DFT results

## glassy InGaZnO4, O atom (of those within 4 Å) whose 1s level changes most at an O vacancy (charge 0)
LAK with a full core hole on r2SCAN geometries results
remark: such values missed their lab check; a learned potential made the glass; some sites may ionize in a larger cell; some sites include a lasting rearrangement of the glass
onset of the O K-edge absorption (where the cross-section reaches 0.25 Mb, with 1 eV broadening, calibrated to ZnO's measured peak, mean over the 6 sites where it's bonded to 2 In and 1 Ga): 531.52 eV
onset of the O K-edge absorption (where the cross-section reaches 0.25 Mb, with 1 eV broadening, calibrated to ZnO's measured peak, mean over the 8 sites where it's bonded to 2 In, 1 Ga and 1 Zn): 531.63 eV
onset of the O K-edge absorption (where the cross-section reaches 0.25 Mb, with 1 eV broadening, calibrated to ZnO's measured peak, mean over the 3 sites where it's bonded to 2 In and 2 Zn): 531.46 eV
onset of the O K-edge absorption (where the cross-section reaches 0.25 Mb, with 1 eV broadening, calibrated to ZnO's measured peak, mean over the 3 sites where it's bonded to 3 In and 1 Ga): 531.49 eV
onset of the O K-edge absorption (where the cross-section reaches 0.25 Mb, with 1 eV broadening, calibrated to ZnO's measured peak, mean over the 4 sites where it's bonded to 1 In and 2 Ga): 531.62 eV
onset of the O K-edge absorption (where the cross-section reaches 0.25 Mb, with 1 eV broadening, calibrated to ZnO's measured peak, mean over the 7 sites where it's bonded to 1 In, 1 Ga and 1 Zn): 531.56 eV

## amorphous SiO2 with 4.1 OH per nm², N atom (in a molecule with no bond to the surface; bonded to H and 2 C) of intact adsorbed imidazole, coverage 0.69 per nm²
r2SCAN ΔSCF on r2SCAN+rVV10 geometries results
remark: not checked against measurements; one small patch, and a learned potential made the glass; the surface is metastable, as it has a lower form
core-level N 1s binding-energy shift (relative to N bonded to H and 2 C in gaseous imidazole): -0.25 eV
initial-state part of the N 1s shift (relative to N bonded to H and 2 C in gaseous imidazole): 0.56 eV
final-state (screening) part of the N 1s shift (relative to N bonded to H and 2 C in gaseous imidazole): -0.81 eV